DFT-HSE06 predicts that the Si-Cu pair (Si_Hf–Cu_i) in baddeleyite-type HfO2 (charge 0, spin 1/2, about C1 symmetry, nucleus: O with 1 Cu at 2.08 Å and 3 Hf at 2.11 to 2.17 Å, 2.08 Å from the atom with the most spin) (remark: the sign means little, as η is near 1) has an eQV_zz/h at the ¹⁷O nucleus of -2.10 MHz and a quadrupole asymmetry parameter of 0.90.